We ran DFT-LDA on cadmium-doped zinc blende ZnS, 41.7 at.% on the cation sublattice (stress-free, one quasi-random Zn28Cd20S48 cell) (remark: not checked against measurements) and found that its E − Ewz is -8.1 meV per formula unit.

When zb-ZnO:Li,B with Li on 8.33% and B on 8.33% of cation sites (stress-free, one quasi-random Zn40Li4B4O48 cell) is calculated with HSE06 on r2SCAN+rVV10 geometries (remark: not checked against measurements), the E − Ewz is -6.0 meV per formula unit.

When zinc blende GaN with Be on 4.17% of the cation sites and Ti on 4.17% of the cation sites (stress-free, one quasi-random Ga44Be2Ti2N48 cell) is calculated with r2SCAN+rVV10 (remark: not checked against measurements), the E − Ewz is 21.6 meV per formula unit.

We ran r2SCAN+rVV10 on zinc blende Al0.75Sc0.25N with Mg on 4.17% of the cation sites and Zr on 4.17% of the cation sites (stress-free, one quasi-random Al32Sc12Zr2Mg2N48 cell) (remark: not checked against measurements) and found that its E − Ewz is 116.3 meV per formula unit.

We ran r2SCAN meta-GGA on ZnO in the flat-layer P6_3/mmc-type hexagonal structure (planarity imposed), cation sites 12.5% occupied by La and 6.25% vacant for charge neutrality (stress-free, one quasi-random Zn39La6O48 cell) (remark: not checked against measurements) and found that its E − Ewz is 145.4 meV per formula unit.

When layered hexagonal (held flat) AlN with Mg on 12.5% of the cation sites and Hf on 12.5% of the cation sites, with the dopants filling whole columns along c (stress-free, Al36Mg6Hf6N48 cell) is calculated with GGA-PBEsol (remark: not checked against measurements), the E − Ewz is 113.1 meV per formula unit.

We ran GGA-PBEsol on zb-AlN:Ca,Ge with Ca on 25% and Ge on 25% of cation sites (stress-free, one quasi-random Al24Ca12Ge12N48 cell) (remark: not checked against measurements) and found that its E − Ewz is 91.1 meV per formula unit.

We ran GGA-PBEsol on layered hexagonal AlN co-doped with 25 cat% Zn and 25 cat% Sn, held flat (stress-free, one quasi-random Al24Zn12Sn12N48 cell) (remark: not checked against measurements) and found that its E − Ewz is 271.6 meV per formula unit.

We ran GGA-PBEsol on layered hexagonal (held flat) AlN with Zn on 8.33% of the cation sites and Sn on 8.33% of the cation sites (stress-free, one quasi-random Al40Zn4Sn4N48 cell) (remark: not checked against measurements) and found that its E − Ewz is 230.2 meV per formula unit.

We ran HSE06 on r2SCAN+rVV10 geometries on Al-substituted ZnO in the zinc blende structure, 8.33% of cation sites, charge-balanced by empty cation sites (4.17% of cation sites) (stress-free, one quasi-random Zn42Al4O48 cell) (remark: not checked against measurements) and found that its E − Ewz is 27.9 meV per formula unit.

We ran r2SCAN meta-GGA on layered hexagonal AlN co-doped with 8.33 cat% Sr and 8.33 cat% Si, held flat (stress-free, one quasi-random Al40Sr4Si4N48 cell) (remark: not checked against measurements) and found that its E − Ewz is 328.5 meV per formula unit.

We ran DFT-LDA on layered hexagonal Al₀.₇₅Sc₀.₂₅N co-doped with 2.08 cat% Mg and 2.08 cat% Zr, held flat (stress-free, one quasi-random Al34Sc12ZrMgN48 cell) (remark: not checked against measurements) and found that its E − Ewz is 58.6 meV per formula unit.

We ran GGA-PBEsol on gallium-doped rocksalt Zn₀.₆₇Mg₀.₃₃O, dopant site fraction 4.17%, compensating cation-vacancy site fraction 2.08% (stress-free, one quasi-random Zn29Mg16Ga2O48 cell) (remark: the same calculation in r2SCAN+rVV10 missed its lab check) and found that its E − Ewz is 44.2 meV per formula unit.

We ran HSE06 on r2SCAN+rVV10 geometries on layered hexagonal (held flat) ZnO with Li on 25% of the cation sites and Ga on 25% of the cation sites (stress-free, one quasi-random Zn24Li12Ga12O48 cell) (remark: not checked against measurements) and found that its E − Ewz is 86.9 meV per formula unit.

We ran GGA-PBEsol on GaN:Dy (4.17 cat%), layered hexagonal structure with the layers fixed flat (stress-free, one quasi-random Ga46Dy2N48 cell) (remark: not checked against measurements) and found that its E − Ewz is 433.0 meV per formula unit.

We ran r2SCAN+rVV10 on Li-doped rocksalt ZnO with 4.17% cation substitution and charge-compensating vacancies on 2.08% of the oxygen sites (stress-free, one quasi-random Zn46Li2O47 cell) (remark: this method missed its lab check) and found that its E − Ewz is 117.8 meV per formula unit.

We ran r2SCAN meta-GGA on layered hexagonal Al₀.₆₇Sc₀.₃₃N co-doped with 4.17 cat% Ca and 4.17 cat% Hf, held flat (stress-free, one quasi-random Al28Sc16Hf2Ca2N48 cell) (remark: not checked against measurements) and found that its E − Ewz is 67.3 meV per formula unit.

We ran DFT-LDA on zinc blende GaN with Be on 12.5% of the cation sites and Ti on 12.5% of the cation sites (stress-free, one quasi-random Ga36Be6Ti6N48 cell) (remark: not checked against measurements) and found that its E − Ewz is -5.5 meV per formula unit.

When magnesium-doped zinc blende BeO, 16.7 at.% on the cation sublattice (stress-free, one quasi-random Be40Mg8O48 cell) is calculated with HSE06 on r2SCAN+rVV10 geometries (remark: not checked against measurements), the E − Ewz is 34.3 meV per formula unit.

We ran GGA-PBEsol on layered hexagonal GaN co-doped with 12.5 cat% Mg and 4.17 cat% W, held flat (stress-free, one quasi-random Ga40Mg6W2N48 cell) (remark: not checked against measurements) and found that its E − Ewz is 314.8 meV per formula unit.

We ran DFT-LDA on zinc blende AlN with Be on 18.8% of the cation sites and compensating vacancies on 6.25% of the N sites (stress-free, one quasi-random Al39Be9N45 cell) (remark: not checked against measurements) and found that its E − Ewz is 98.4 meV per formula unit.

When cubic rocksalt (B1) Al₀.₆₇Sc₀.₃₃N with calcium and titanium substituting 4.17% and 4.17% of the cations, respectively (stress-free, one quasi-random Al28Sc16Ti2Ca2N48 cell) is calculated with HSE06 on r2SCAN+rVV10 geometries (remark: the same calculation in r2SCAN+rVV10 missed its lab check), the E − Ewz is 99.1 meV per formula unit.

When iron-doped zinc blende GaN, 4.17 at.% on the cation sublattice (stress-free, one quasi-random Ga46Fe2N48 cell) is calculated with r2SCAN+rVV10 (remark: not checked against measurements), the E − Ewz is 13.4 meV per formula unit.

We ran HSE06 on r2SCAN+rVV10 geometries on layered hexagonal GaN co-doped with 16.7 cat% Mg and 16.7 cat% Ge, held flat (stress-free, one quasi-random Ga32Mg8Ge8N48 cell) (remark: not checked against measurements) and found that its E − Ewz is 414.6 meV per formula unit.